Calculated properties

wurtzite InSb (P63mc, no. 186), under uniaxial strain of +2.4% in the [1-100] direction by PBE+D3 => lowest q = 0 optical phonon frequency ν_opt (minus sign if imaginary) 23.13 cm-1